Calculated properties

crystal, symmetry, case, functional, remark, result
"hydroxylated monoclinic HfO₂(001), with 7.6 bridging OH per nm²", -, "reaction O-H* + O-AlMe(OiPr)* → (O)2Al(OiPr)* + CH4 (later ligand exchange; following O-H* + AlMe2(OiPr) → O-AlMe(OiPr)* + CH4; the grafted Al is bonded to two O and one OH of the surface), 1.06 nm² surface cell", r2SCAN+rVV10, this method missed its lab check on barriers, "reaction barrier 0.95 eV; activation barrier for the reverse reaction, starting from the adsorbed products 1.10 eV"
clean Mo(110) surface, -, "band of the antisymmetric Mo-C stretch of CH2 bonded to three Mo (one mode per cell) at the reacting site after the step Me* → CH2* + H* (earlier: Me is adsorbed alone), 1.1 nm² supercell", r2SCAN+rVV10, the product may have lower forms, mean bond distance of the stretching bonds 2.184 Å; Cartesian force constant of the bonded pair projected onto the bond axis 5.9 eV/Å²
Mo segregated at the Σ5 (310)[001] symmetric tilt grain boundary in bcc W, -, 0.79 nm² per solute atom, DFT (PBEsol), only its sign in r2SCAN was checked against measurements, "Rice-Wang strengthening energy per solute atom (positive = strengthening, negative = embrittling), solute in its most stable site on either fracture surface -0.29 eV"
"Ru(0001) + 1/4 ML O (hcp hollows, 2×2)", -, "band of the C-H stretch of CH3 bonded to three Ru (the higher in wavenumber of 2 such; one mode per cell) at the reacting site after the step AlMe3 → AlMe2* + Me*, 1.0 nm² supercell", rev-vdW-DF2, not checked against measurements; the product may have lower forms, IR intensity per cell from the dynamic dipole normal to the surface 0.0 km/mol
ZrN, Fm-3m, "Os migration by the vacancy mechanism, on N's site, paired with a vacancy of N", PBEsol on r2SCAN geometries, not checked against measurements, solute–vacancy binding energy (positive = attractive) 0.03 eV
bilayer of GaSe-type Ga2SeTe (Se-Ga-Ga-Te from the bottom) on SnSe2 midway between AbC AbbA and AbC BccB stacking, -, "site letters run upward, cations lowercase and anions uppercase, layers constrained to equal in-plane lattice constants", optB86b-vdW, "not checked against measurements; rough, as the gap is nearly or fully closed", electrostatic potential offset between vacuum plateaus (top minus bottom) 505.5 mV
OH-terminated α-cristobalite SiO₂(101) with 4.9 OH nm⁻² as single silanols, -, "reaction O-Zr(NMe2)(OH)2* + H2O → O-Zr(OH)3* + HNMe2 (co-reactant's ligand exchange; following O-H* + Zr(NMe2)4 → O-Zr(NMe2)3* + HNMe2 and then O-Zr(NMe2)3* + H2O → O-Zr(NMe2)2(OH)* + HNMe2 and then O-Zr(NMe2)2(OH)* + H2O → O-Zr(NMe2)(OH)2* + HNMe2; the grafted Zr is bonded to one O and one OH of the surface), 1.63 nm² surface cell", r2SCAN+rVV10, not checked against measurements, "energy change on reactant adsorption (adsorbed minus separated) -0.89 eV; reaction energy with reactants and products at infinite separation -0.54 eV; reaction energy ΔEr before product desorption, referenced to the separated reactants -1.60 eV; energy change on desorption of the product molecule (adsorbed → gas) 1.06 eV"
"(CH₃)₃CNH(a) → CH₃C(CH₃)NH(a) + CH₃(a), HfN(100), Hf/N termination", -, -, harmonic transition-state theory on rev-vdW-DF2, this method missed its lab check on barriers, log10 k_fwd (s⁻¹) at 200 °C -0.9; log10 k_fwd (s⁻¹) at 300 °C 1.6; log10 k_fwd (s⁻¹) at 400 °C 3.3; log10 of the backward rate constant in site⁻¹ s⁻¹ at 300 °C and unit coverages -0.3
C, Fd-3m, "Be on C's site next to Ge on C's site, charge -1, spin 1/2, about C3v symmetry, nucleus: Ge with 3 C at 1.80 Å and 1 Be at 1.88 Å, part of the defect and with the most spin", HSE06 hybrid DFT, the isotropic part lacks core polarization, ⁷³Ge A-tensor principal component with the smallest absolute value -260 MHz; germanium-73 hyperfine tensor eigenvalue with the middle absolute value -260 MHz; principal component of A(⁷³Ge) with the largest absolute value -339 MHz
wurtzite AlN, -, "Re-on-Al substitution (Re_Al), spin magnetic moments of 4 and 5 μB in charge states 0 and -1, respectively, metastable in charge state 0", HSE06 + one-dimensional multiphonon theory, "such values missed their lab check badly, and real capture can be far faster", "electron-capture cross section of the 0 charge state at 300 K, direct multiphonon process 6.7e-16 cm²; electron-capture cross section of the 0 charge state at 150 K, direct multiphonon process 4e-16 cm²; electron-capture cross section of the 0 charge state at 450 K, direct multiphonon process 1.1e-15 cm²; Cn (300 K, direct multiphonon capture, defect charge q = 0 before capture) 1.4e-08 cm³/s; apparent activation energy for thermally activated electron capture, from σn(T) near 300 K, capture at charge 0 0.03 eV"
α-Al₂O₃, R-3c, "defect pair of a Hf-on-Al substitution and a Zn-on-Al substitution (Hf_Al–Zn_Al), minimum-energy configuration at every charge state", HSE06 hybrid DFT, not checked against measurements, (+/0) charge transition level above the VBM 0.42 eV; pressure coefficient of the (+1/0) transition level relative to the valence band maximum 4 meV/GPa; pressure coefficient of EC − ε(+1/0) 47 meV/GPa
InAl3P4, P-43m, "Pt on In's site, an ordered alloy", G₀W₀@r2SCAN + r2SCAN relaxation energies, "spin-orbit coupling matters here, and is left out; less sure for a partly filled d or f shell; a charge may not be stable; the host's gap may be too narrow; a doubtful quasiparticle; not converged with the cell's size; not checked against measurements", (2+/+) charge transition level above the VBM 0.28 eV
orthorhombic (Pca2_1) Hf₀.₅Zr₀.₅O₂(111) ferroelectric capacitor with Ru(0001) electrodes at zero bias, -, "6 cation planes thick, ordered alloy, hcp Ru strained to fit the film, abrupt single-domain model, polarization counted from cubic fluorite, with Hf in place of all the outermost cations at its top interface, polarized away from the top interface, at the interface that the polarization points away from", r2SCAN+rVV10, not checked against measurements, O(film)–Ru(electrode) contacts per unit interface area 11.0 per nm²; closest O(film)···Ru(electrode) contact 1.98 Å; average O(film)–Ru(electrode) bond length 2.20 Å; Hf(film)–Ru(electrode) contacts per unit interface area 33.1 per nm²; closest Hf(film)···Ru(electrode) contact 2.98 Å; average Hf(film)–Ru(electrode) bond length 3.43 Å
N1 Ta1, P-6m2, "WC-type crystal, [2-1-13] tensile test, cell otherwise free to relax", r2SCAN meta-GGA, -, Ta-N bond length (most elongated bond of this type) under a tensile strain of 0% 2.226 Å; Ta-N bond length (most elongated bond of this type) under a tensile strain of 1% 2.244 Å; Ta-N bond length (most elongated bond of this type) under a tensile strain of 2.5% 2.272 Å; Ta-N bond length (most elongated bond of this type) under a tensile strain of 5% 2.320 Å; Ta-N bond length (most elongated bond of this type) under a tensile strain of 7.5% 2.370 Å; Ta-N bond length (most elongated bond of this type) under a tensile strain of 10% 2.420 Å
H₂ on CH₂CHCH₂-precovered Ir(211) (1.8 CH₂CHCH₂/nm²), -, 1.09 nm² surface supercell, r2SCAN+rVV10//rev-vdW-DF2, the same calculation in rev-vdW-DF2 missed its lab check on clean surfaces; it may split as it lands, energy of adsorption (negative = exothermic) -0.10 eV
"CaTiO₃ in the perovskite structure with 2 Nd and 2 Al substituting for Ca and Ti, respectively, per 8 f.u.", -, "one special quasirandom structure relaxed to zero stress, space group Pm, pseudocubic a ≤ b ≤ c", DFT (PBEsol), the same calculation in PBEsol on the r2SCAN+rVV10 structure missed its lab check, electronic dielectric constant along a 5.70; electronic dielectric constant ε∞ along b 5.60; high-frequency dielectric constant along c 5.66
Ta₃N₅ (amorphous), -, "reaction Ta-N + NH3 → Ta-NH2 + H-N of one molecule with one Ta-N bond, one scissile bond of 2.2 Å chosen for a low-energy transition state and product, 6 N around the attacked Ta, 3 Ta around the leaving N at 94° and 172° to the scissile bond", r2SCAN on r2SCAN+rVV10 geometries, not checked against measurements; a learned potential made the glass; other bonds change too; the search is unsure in glasses with a metal, relative energy ΔE of the reactant complex (free gas + empty glass = 0) 0.90 eV
zircon-type HfSiO₄, -, Ni-on-Hf substitution (Ni_Hf), DD-RSH-CAM, -, "nearest-neighbour Ni–O distance, charge state +2 1.88 Å; magnitude of the Ni displacement from its lattice site for defect charge +2 0.51 Å; nearest-neighbour Ni–O distance, charge state +1 1.89 Å; magnitude of the Ni displacement from its lattice site for defect charge +1 0.47 Å; nearest-neighbour Ni–O distance, charge state -1 2.03 Å; magnitude of the Ni displacement from its lattice site for defect charge -1 0.26 Å"
dissociation of adsorbed Al(C₂H₅)₃ into adsorbed Al(C₂H₅)₂ and C₂H₅ on Al-terminated RuAl(100) with 11.2 preadsorbed F atoms per nm², -, 1.07 nm² surface supercell, r2SCAN+rVV10//rev-vdW-DF2, "the same calculation in rev-vdW-DF2 missed its lab check on clean surfaces' barriers; the layer rearranges into a higher form than its reference, and a lower one may exist; it may split as it lands", Ea from the adsorbed reactant 0.13 eV
"hydroxylated monoclinic ZrO₂(-111), with 4.5 bridging OH per nm²", -, "reaction O-H* + Zr(OMe)4 → O-Zr(OMe)3* + MeOH (first ligand exchange), 1.33 nm² surface cell", rev-vdW-DF2//r2SCAN+rVV10, r2SCAN+rVV10 missed its lab check on barriers, "E(TS) − E(adsorbed reactants) 0.63 eV; relative energy of the TS (separated reactants = 0) -2.95 eV; activation barrier for the reverse reaction, starting from the adsorbed products 0.09 eV; overall barrier for reaction and desorption, taken as the largest uphill energy difference from any earlier to any later state 1.11 eV"
wet-chemical scission of the titanium silicate model compound Ti(OH)₃–OSi(OH)₃ at its Ti–O bond by aqueous H₂O₂ along a pathway that conserves the O–O bond, -, "extra explicit waters: 3, etchant: 1 M, path: new group binds to the metal first", LC-ωPBE-D3(BJ)/SMD//B3LYP-D4, "this method missed its lab check; includes the metal's uptake of water; the metal may hold too few waters; forms with a further bridge, which can be much lower, were left out", "Gibbs free energy of association of the separated reactants into the reactant complex at 25 °C 10.4 kJ mol⁻¹; Gibbs energy of activation Δ‡G for TS1 measured from the isolated reactants (formation of the Ti-O bond, 25 °C) 17.4 kJ mol⁻¹; Gibbs free energy at 25 °C of intermediate Int1 (after the metal binds a new ligand other than water, before bond cleavage) referenced to the infinitely separated reactants 8.5 kJ mol⁻¹; free energy of the hydrogen-transfer transition state TS2 with respect to the isolated reactants at 25 °C 30.5 kJ mol⁻¹; G(INT2) − G(separated reactants) at 25 °C (bond intact, new non-aqua ligand on the metal) -7.6 kJ mol⁻¹; ΔG‡ for H transfer via TS3 measured from the separated reactants at 25 °C 0.1 kJ mol⁻¹"
C1 Si1, F-43m, "Li interstitial at the C-core Lomer dislocation, Burgers vector 1/2⟨110⟩, line along ⟨110⟩, glide plane (001), core structure: 5/7 ring, one defect per 12.3 Å of line", r2SCAN meta-GGA, the crystal between the cell's cores is strongly sheared, "Li nearest-neighbour distance at the dislocation core (q = +1) 2.13 Å; Löwdin atomic charge of Li at the dislocation core (defect charge state +1) 0.79 e; lowest-energy site to core center distance (q = +1) 0.8 Å; excess Voronoi volume of its most stable site in the clean dislocation core, for charge state +1 1.1 %"
non-crystalline Ga-Zn oxide of metal composition Ga:Zn = 1:5, -, "O atom (bonded to 4 Zn; 3.78 Å from the defect) at an O vacancy holding one H (charge -1; as H on metal; the missing O was bonded to 1 Ga and 2 Zn; nearest metals Ga at 1.5 Å, Zn at 1.5 Å, Zn at 1.9 Å, Zn at 3.1 Å and Zn at 3.2 Å)", HSE06 on r2SCAN geometries, "such values missed their lab check; a learned potential made the glass; it may ionize in a larger cell; metals trap two of the electrons, and in HSE06 such forms are almost never as stable as charge +1", electric quadrupole coupling constant C_Q of the O-17 nucleus 2.24 MHz
pre-reactive complex for gas-phase ligand exchange between WH₂Cl₃ and BH₃ to form WH₃Cl₂ and BH₂Cl, -, doublet state, ωB97X-D3(BJ), -, W–Cl distance (bond broken in the reaction) 2.29 Å; Mayer bond order for the tungsten–chlorine bond that undergoes cleavage in the reaction 1.15; B–H distance (bond broken in the reaction) 1.29 Å; Mayer bond order for the boron–hydrogen bond that undergoes cleavage in the reaction 0.62; W-H bond distance (bond that forms during the reaction) 1.92 Å; MBO(W–H) for the bond formed during the reaction 0.30
"slab model of the orthorhombic Pca21 Hf₀.₅Zr₀.₅O₂ (111) surface (free-standing, 5 cation layers)", -, "polar axis [001], Hf planes alternating with Zr planes, NH-for-O substitution at a coverage of 4 per 45 Å² on each surface", one-shot HSE06 on r2SCAN+rVV10 orbitals and geometries, not checked against measurements; sensitive to the arrangement of H, "ionisation energy minus that of the adsorbate-free film (taken from the bulk valence band edge, mean of both sides) -1.86 eV"
C1 W1, P-6m2, "WC prototype, uniaxial deformation normal to the (0001) plane, zero transverse strain", r2SCAN meta-GGA, -, "lowest vibrational frequency of a small supercell strained 12% in tension (rigid translations removed, imaginary shown as negative) 2.89 THz"
bare β-Ga2O3(010), -, "F atom (bonded to 2 Ga of the surface) of reacted HF (split into F (on Ga) and H (on O)), coverage 0.73 per nm²", HSE06 ΔSCF on r2SCAN+rVV10 geometries, "not checked against measurements; the surface is metastable, as it has a lower form; other products may be lower", F 1s binding energy shift relative to F bonded to H in gas-phase HF -2.96 eV
"Ge-H bond breaking of GeH(SiH₃)₂-H, modeling SiGe, by water with the help of NH₃ in aqueous medium", -, "extra explicit H2O: 3, etchant: 1 mol/L, pathway: direct, no adduct", LC-ωPBE-D3(BJ)/SMD//B3LYP-D4, this method missed its lab check; ωB97M-V's barriers for Ge and SiGe are far above those from measured etch rates, Δ‡G at 25 °C (greatest increase from the reactants or any preceding local minimum) 144.9 kJ mol⁻¹; lg(k/s⁻¹) per bond from Eyring theory at 25 °C and c(etchant) = 1 mol/L -12.6
amorphous In-Zn oxide (In:Zn = 1:1), -, "In atom (bonded to 5 O at 2.08 to 2.20 Å), defect-free, quenched sample 7", r2SCAN with semicore states, "such values missed their lab check, which had only other elements; a learned potential made the glass", ¹¹⁵In NQCC (C_Q) 318 MHz
gaseous NbHCp(OH)(CO)3, -, -, ωB97X-D3(BJ), -, molecular dipole moment 3.56 D
zinc-blende ZnS, F-43m, Pt-on-Zn substitution (Pt_Zn), r2SCAN meta-GGA, this charge state isn't settled, Bader charge on Pt for defect charge state q = +1 0.43 e
ordered Mg₀.₁₂₅Zn₀.₈₇₅Se, F-43m, "Li interstitial (Liᵢ), alloy with ordered site occupancies", HSE06 hybrid DFT, -, "nearest-neighbour Li–Se distance, charge state +1 2.41 Å"